[r2SCAN with semicore states] amorphous mixed oxide of indium, gallium and zinc in the atomic proportions 1:2:1, Ga atom (bonded to 4 O at 1.80 to 1.88 Å), quenched structure 1, no defects (remark: such values missed their lab check; a learned potential made the glass): C_Q (e²qQ/h) of ⁷¹Ga = 20.5 MHz
[LAK on r2SCAN geometries] amorphous In-Ga-Zn oxide (In:Ga:Zn = 2:3:1), Ga atom (bonded to 4 O; 2.61 Å from the defect) at interstitial H (charge +1; as a hydroxyl; nearest metals Ga at 2.4 Å, In at 2.4 Å, Zn at 2.5 Å, Ga at 2.6 Å and Ga at 2.9 Å) (remark: such values missed their lab check; a learned potential made the glass; the sign means little, as η is near 1): C_Q (e²qQ/h) of ⁷¹Ga = 14.3 MHz
[HSE06 on r2SCAN geometries] low-density amorphous InGaZnO₄ (4.75 g/cm³), Ga atom (bonded to 4 O; to 5 O without the defect; 2.03 Å from the defect) at an O vacancy (charge 0; the missing O was bonded to 3 In and 1 Ga; nearest metals In at 2.0 Å, Ga at 2.0 Å, In at 2.2 Å, In at 2.5 Å and Zn at 3.5 Å) (remark: such values missed their lab check; a learned potential made the glass): C_Q (e²qQ/h) of ⁷¹Ga = 11.7 MHz
[LAK on r2SCAN geometries] amorphous mixed oxide of indium, gallium and zinc in the atomic proportions 1:3:2, Ga atom (with a share of the trapped electrons; neighbours O at 1.86, 1.87 and 1.89 Å; nearest metal Ga at 2.40 Å; 2.95 Å from the defect) at interstitial H (charge -1; as a hydroxyl; nearest metals Zn at 2.6 Å, In at 2.6 Å, In at 2.7 Å, Ga at 3.0 Å and Ga at 3.1 Å) (remark: such values missed their lab check; a learned potential made the glass; metals trap two of the electrons, and in HSE06 such forms are almost never as stable as charge +1): C_Q (e²qQ/h) of ⁷¹Ga = -18.3 MHz, quadrupolar asymmetry = 0.55
[r2SCAN with semicore states] amorphous mixed oxide of indium, gallium and zinc in the atomic proportions 1:4:1, Ga atom (bonded to 5 O at 1.86 to 1.98 Å), quenched structure 1, no defects (remark: such values missed their lab check; a learned potential made the glass): C_Q (e²qQ/h) of ⁷¹Ga = -21.1 MHz
[LAK on r2SCAN geometries] amorphous mixed oxide of indium, gallium and zinc in the atomic proportions 10:1:1, Ga atom (bonded to 5 O; 3.34 Å from the defect) at interstitial H (charge -1; as H on metal; nearest metals In at 1.8 Å, In at 1.9 Å, Ga at 3.1 Å, Ga at 3.3 Å and In at 3.3 Å) (remark: such values missed their lab check; a learned potential made the glass; usually not the lowest form at this charge; includes a lasting rearrangement of the glass): C_Q (e²qQ/h) of ⁷¹Ga = 21.3 MHz
[r2SCAN] amorphous In-Ga-Zn oxide (In:Ga:Zn = 4:1:1), Ga atom (bonded to 4 O at 1.82 to 1.92 Å), defect-free, quenched sample 3 (remark: such values missed their lab check; a learned potential made the glass): C_Q (e²qQ/h) of ⁷¹Ga = -13.5 MHz, quadrupolar asymmetry = 0.85
[LAK on r2SCAN geometries] amorphous mixed oxide of indium, gallium and zinc in the atomic proportions 1:1:2, Ga atom (bonded to 4 O at 1.81 to 1.89 Å) (the higher in coupling of 2 such), quenched structure 1, no defects (remark: such values missed their lab check; a learned potential made the glass): C_Q (e²qQ/h) of ⁷¹Ga = 21.3 MHz
[LAK on r2SCAN geometries] amorphous In-Ga-Zn oxide (In:Ga:Zn = 2:1:1), Ga atom (neighbours O at 1.80, 1.83, 1.86 and 1.89 Å; nearest metal Ga at 3.13 Å; 2.51 Å from the defect) at interstitial H (charge +1; as a hydroxyl; nearest metals Ga at 2.5 Å, In at 2.7 Å, In at 3.0 Å, In at 3.3 Å and Zn at 3.5 Å) (remark: such values missed their lab check; a learned potential made the glass): C_Q (e²qQ/h) of ⁷¹Ga = 20.9 MHz, quadrupolar asymmetry = 0.42
[LAK on r2SCAN geometries] amorphous mixed oxide of indium, gallium and zinc in the atomic proportions 3:1:2, Ga atom (bonded to 5 O; 3.51 Å from the defect) at an O vacancy (charge +2; the missing O was bonded to 1 In, 1 Ga and 2 Zn; nearest metals Zn at 2.6 Å, Zn at 2.9 Å, Ga at 3.1 Å, In at 3.1 Å and In at 3.4 Å) (remark: such values missed their lab check; a learned potential made the glass; includes a lasting rearrangement of the glass): C_Q (e²qQ/h) of ⁷¹Ga = -23.8 MHz
[HSE06 on r2SCAN geometries] amorphous mixed oxide of indium, gallium and zinc in the atomic proportions 1:1:4, Ga atom (bonded to 5 O; 3.61 Å from the defect) at interstitial H (charge -1; as H on metal; nearest metals Zn at 1.7 Å, In at 1.8 Å, Zn at 2.6 Å, Ga at 3.2 Å and Zn at 3.2 Å) (remark: such values missed their lab check; a learned potential made the glass; usually not the lowest form at this charge): C_Q (e²qQ/h) of ⁷¹Ga = 25.9 MHz
[LAK on r2SCAN geometries] a-Ga-Zn-O (cation ratio Ga:Zn = 1:1), Ga atom (bonded to 4 O at 1.77 to 1.90 Å), quenched structure 2, no defects (remark: such values missed their lab check; a learned potential made the glass): C_Q (e²qQ/h) of ⁷¹Ga = -16.9 MHz
[LAK on r2SCAN geometries] amorphous Ga2O3, Ga atom (with a share of the trapped electrons; neighbours O at 1.97, 1.99, 1.99, 2.11 and 2.24 Å; nearest metal Ga at 2.67 Å; 1.61 Å from the defect) at an O vacancy (charge 0; the missing O was bonded to 3 Ga; nearest metals Ga at 1.5 Å, Ga at 1.6 Å, Ga at 2.2 Å, Ga at 3.4 Å and Ga at 3.5 Å) (remark: such values missed their lab check; a learned potential made the glass; the sign means little, as η is near 1): C_Q (e²qQ/h) of ⁷¹Ga = -13.0 MHz, quadrupolar asymmetry = 0.82
[HSE06 on r2SCAN geometries] amorphous In-Ga oxide (In:Ga = 1:5), Ga atom (bonded to 5 O and 1 H; to 6 O without the defect; 1.98 Å from the defect) at an O vacancy holding one H (charge -1; as H on metal; the missing O was bonded to 3 Ga; nearest metals Ga at 1.9 Å, Ga at 2.0 Å, Ga at 2.6 Å, Ga at 3.2 Å and Ga at 3.4 Å) (remark: such values missed their lab check; a learned potential made the glass; metals trap two of the electrons, and in HSE06 such forms are almost never as stable as charge +1): C_Q (e²qQ/h) of ⁷¹Ga = 27.6 MHz
[HSE06 on r2SCAN geometries] amorphous mixed oxide of indium, gallium and zinc in the atomic proportions 5:1:3, Ga atom (bonded to 4 O; 3.25 Å from the defect) at interstitial H (charge +1; as a hydroxyl; nearest metals Ga at 2.4 Å, Zn at 2.5 Å, Zn at 2.6 Å, Zn at 3.1 Å and Ga at 3.2 Å) (remark: such values missed their lab check; a learned potential made the glass; includes a lasting rearrangement of the glass): C_Q (e²qQ/h) of ⁷¹Ga = -13.2 MHz
[HSE06 on r2SCAN geometries] amorphous In-Ga-Zn oxide (In:Ga:Zn = 1:3:6), Ga atom (bonded to 4 O; 2.77 Å from the defect) at an O vacancy (charge +2; the missing O was bonded to 1 Ga and 3 Zn; nearest metals Zn at 1.9 Å, Zn at 2.4 Å, Ga at 2.8 Å, Zn at 3.0 Å and Zn at 3.1 Å) (remark: such values missed their lab check; a learned potential made the glass; the sign means little, as η is near 1): C_Q (e²qQ/h) of ⁷¹Ga = -11.1 MHz